Simulation summary

ordered In0.25Ga0.25Al0.5N [Ama2] / r2SCAN+rVV10 (remark: doubtful: it includes the strain energy of another functional's geometry) / relative energy vs. I-4 ordering: 3.093 meV per atom
Pd2NiB3 [Cmcm], +3% uniaxial strain along [010], other dimensions held / CHGNet 0.3.0 (machine-learned potential) / energy difference ΔE with respect to the unstrained lattice: 6.784 meV per atom / applied uniaxial stress (σ > 0 for tension): 7.102 GPa